Computed values

According to r²SCAN, Ag2SiS3 (P21/c) (+2% biaxial strain in the (001) plane) has a lattice parameter along the a axis of 6.762 Å, a b lattice parameter of 6.781 Å, a unit cell dimension c of 13.11 Å, a density of 4.323 g/cm³, an avg. NN distance rNN of 2.265 Å and a distance from sulfur to the closest atom in its first coordination shell of 2.094 Å. Measurements on unstrained Ag2SiS3 (monoclinic, P21/c) find a density of 4.3988 g/cm³ (calculated from X-ray cell).

At the GGA-PBEsol level, Cd4OS3 (No. 31) shows an atomic volume of 22.4 Å3/atom.

According to r²SCAN, HfRh5 (No. 65) (ε_biax = -0.5% in the (001) plane) has a lattice parameter along the a axis of 3.849 Å, a b lattice parameter of 11.68 Å, a unit cell dimension c of 3.888 Å, a density of 13.17 g/cm³, an avg. NN distance rNN of 2.699 Å and a distance from hafnium to the closest atom in its first coordination shell of 2.735 Å.

According to HSE, Y3CuSe6 (No. 2) (+1% strain applied along the [001] axis) (remark: doubtful) has a theoretical energy band gap of 0.25 eV.